Calculated properties

compound & space group & case & theory & density of states within about 0.4 eV of the Fermi energy [states/eV per atom] \\
\hline
ordered YTe$_{0.5}$S$_{0.5}$ & P6$_{3}$/mmc, No. 194 & neutral point defect Va$_\text{S}$, 32-atom cell & r2SCAN+SOC & 0.427 \\